With LDA, we obtain for SrLiP in P-6m2, no. 187 (+2.4% biaxial strain in the (11-20) plane) (remark: without LO-TO splitting) a highest zone-center phonon of 443 cm-1.
Calculations on Mn2EuP2 in P-3m1, no. 164 with PBEsol (remark: without LO-TO splitting) yield a highest zone-center phonon of 399 cm-1.